GaP, Cd substituting for Ga adjacent to O substituting for P, charge -1, spin 1/2, about C3v symmetry, nucleus: Ga with 4 P at 2.36 to 2.37 Å, 7.9 Å from the atom with the most spin, mean of 6 alike by PBEsol on HSE06 geometries (remark: this charge is never the stable one; probably depends on the cell's size; rough, as it's sensitive to the k-mesh; the isotropic part lacks core polarization) -> isotropic ⁶⁹Ga hyperfine coupling a 49.9 MHz, axial ⁶⁹Ga hyperfine coupling b (A∥ = a + 2b) 0.94 MHz
amorphous Ga-Zn mixed oxide with a molar Ga-to-Zn ratio of 1:1, O atom (bonded to 3 Zn; 3.20 Å from the defect) at an O vacancy holding one H (charge +1; as H on metal; the missing O was bonded to 1 Ga and 2 Zn; nearest metals Ga at 1.7 Å, Zn at 2.0 Å, Zn at 2.2 Å, Zn at 2.9 Å and Zn at 3.8 Å) by r²SCAN (remark: not checked against measurements; a learned potential made the glass; without the cell's charged background, about 0.2 eV higher per unit of positive charge; with the core hole its sign may differ) -> initial-state O 1s binding-energy shift (relative to its element's mean in the defect-free film) -0.46 eV, initial-state O 1s binding-energy shift (relative to the same atom without the defect) 0.34 eV